W5TaTi2 in C2/m, (001) biaxial strain, ε∥ = +4.5%, ε⊥ = 0 by DFT-PBEsol (remark: without LO-TO splitting) -> highest zone-center phonon 262 cm⁻¹
atokite (SnPd3), (111) biaxial strain, ε∥ = +1.5%, ε⊥ = 0 by SG4 (remark: without LO-TO splitting) -> highest zone-center phonon 196 cm⁻¹